Simulation summary

A Ga atom (bonded to 5 O; to 4 O without the defect; 3.91 Å from the defect) at interstitial H (charge -1; as a hydroxyl; nearest metals Ga at 2.4 Å, Zn at 2.5 Å, Ga at 2.7 Å, Zn at 2.8 Å and Ga at 2.9 Å) in amorphous gallium-zinc oxide (2:1 Ga:Zn) was studied in HSE06 on r2SCAN geometries (remark: such values missed their lab check; a learned potential made the glass; metals trap two of the electrons; includes a lasting rearrangement of the glass), where its ⁷¹Ga quadrupolar coupling constant C_Q equals 12.2 MHz.
Within harmonic transition-state theory on r2SCAN+rVV10//rev-vdW-DF2, the reaction Ir(EtCp)(chd)* + O* → Ir(chd)* + cyclo[C(CH2CH3)(O)CHCHCHCH]* on Ir(211) precovered with 7.7 O per nm² (1.82 nm² cell, chd: 1,3-cyclohexadiene) (remark: the same calculation in rev-vdW-DF2 missed its lab check on clean surfaces' barriers; an adsorbate's ring lies on the surface, and has nearly left its metal; the path may rise further; only an estimate, as no saddle converged; may be too fast, as any rise to the separated fragments isn't counted) is found to have a log10 of the forward rate constant in s⁻¹ at 200 °C, per site at unit coverages of -21.2, a log10 of the forward rate constant in s⁻¹ at 300 °C, per site at unit coverages of -14.8 and a log10 of the forward rate constant in s⁻¹ at 400 °C, per site at unit coverages of -10.4.
Within B3LYP-D4/C-PCM, TS3 of the aqueous SiF3-NHSiH3 + H3PO4 reaction (Si–N cleavage, cluster model of SiN_x) (no further explicit waters, etchant at 1 mol/L, associative path; at this point: Si-N breaks and H transfer) is found to have a Si–N(leaving group) distance of 3.230 Å and a magnitude of the imaginary wavenumber of 135 1/cm.
Within harmonic transition-state theory on RPBE//rev-vdW-DF2, the reaction Sc(Me-amd)Cp2* → Sc(Me-amd)(Cp)* + (Cp)* on Al/Sc-terminated Al3Sc(111) precovered with 10.3 Sc per nm² (2.03 nm² cell, Me-amd: N,N'-dimethylacetamidinate) (remark: the path may rise further; only an estimate, as no saddle converged; may be too fast, as any rise to the separated fragments isn't counted) is found to have a base-10 logarithm of the reactive sticking coefficient at 300 °C of 0.0.
The removal of one surface atom as GaBr3(g) on partially Br-exchanged GaN(10-10) (4.1 OH per nm² replaced by Br), originally with one OH on each top Ga and one H on each top N (A = 0.99 nm² per surface cell) was studied in rev-vdW-DF2//r2SCAN+rVV10 (remark: not checked against measurements; an upper bound), where its minimum removal energy over the sites sampled, any ligands coming from the surface equals 5.95 eV.
The reaction Ti(NMe2)4 → Ti(NMe2)3* + NMe2* (dissociative adsorption) on unpassivated Ni(111) surface (lateral cell area of 0.83 nm²) was studied in rev-vdW-DF2//r2SCAN+rVV10 (remark: r2SCAN+rVV10 missed its lab check on barriers; crowded by its periodic images), where its activation energy from the adsorbed state equals 0.49 eV, its transition-state energy relative to the separated reactants equals -1.46 eV, its reverse barrier equals 0.44 eV and its overall activation energy, largest rise from any state to a later one equals 0.49 eV.
Within DD-PBE0 on HSE06 geometries, the complex formed by a substitutional nitrogen atom and a substitutional magnesium atom in diamond (carbon) (charge +1, spin 1, about C3v symmetry, nucleus: C with 4 C at 1.52 to 1.55 Å, 2.31 Å from the atom with the most spin, mean of 3 alike) is found to have a ¹³C isotropic hyperfine parameter a_iso of 12.1 MHz, a dipolar ¹³C hyperfine coupling constant T (A∥ = a_iso + 2T) of 2.51 MHz and a spin density integrated over the atom's Voronoi cell of 0.036 electrons.
the gas-phase dissociative electron attachment e⁻ + V(NtBu)I3 → V(NtBu)I2 + I⁻ was studied in B2GP-PLYP-D3(BJ)//ωB97X-D3(BJ) (remark: not checked against measurements; the double hybrid and the other functionals disagree; spin-contaminated), where its thermochemical threshold at 0 K equals 1.01 eV.